First-principles data

Se$_{6}$TaTe$_{2}$Ti$_{3}$ (space group P$\bar{6}$m2); OFR2 (remark: doubtful: it includes the strain energy of another functional's geometry); E$_{f}$: -0.91 eV per atom